Ga3Al2N5 (#8), Al-site Si (site 1 of 2), 1 in every 6 substituted / PET-OMat-S (machine-learned potential) / substitution energy E_sub: 0.86 eV
TiTaCN (R3m), B substituting for C, 1 in 7 / r²SCAN / substitution energy E_sub: 0.65 eV
In2Al2N3P (Cm), O substituting for N (next to 2 Al), 1 in 12 / MACE-MPA-0 (machine-learned potential) / substitution energy E_sub: -2.45 eV
Si3Ge3N8 (#9), N-site C (site 4 of 8), 1 in every 16 substituted / MACE-MPA-0+D3(BJ) (machine-learned potential) / substitution energy E_sub: 2.81 eV
NbSiC2 (#186), C-site P (next to 1 Nb and 3 Si), 1 in every 16 substituted / PBE / substitution energy E_sub: -0.18 eV
RuB2 (ruthenium diboride) (#59), Ru-site Fe, 1 in every 8 substituted / WC (remark: doubtful: it includes the strain energy of another functional's geometry) / substitution energy E_sub: 0.18 eV
HfSnS4 (#74), S-site Sb (next to 1 Hf and 2 Sn), 1 in every 16 substituted / WC (remark: doubtful: it includes the strain energy of another functional's geometry) / substitution energy E_sub: 1.85 eV
Y3SiN4Br (P-43m), In substituting for Y, 1 in 12 / PBE / substitution energy E_sub: 3.91 eV
BiSbTe2 (#156), Sb-site Mo (site 3 of 3), 1 in every 9 substituted / MACE-MPA-0+D3(BJ) (machine-learned potential) / substitution energy E_sub: 1.71 eV
H4FeMnO4 (P2/m), Cu substituting for Mn, 1 in 4 / r2SCAN+rVV10 (remark: not the ground state; doubtful: it includes the strain energy of another functional's geometry) / substitution energy E_sub: 2.63 eV
LaB6 (Pm-3m), Al substituting for B, 1 in 24 / WC (remark: doubtful: it includes the strain energy of another functional's geometry) / substitution energy E_sub: 3.69 eV
Mg2TiGeO6 (#146), Mg-site Cu (site 1 of 2), 1 in every 8 substituted / vdW-DF-C09 (remark: doubtful: it includes the strain energy of another functional's geometry) / substitution energy E_sub: 5.43 eV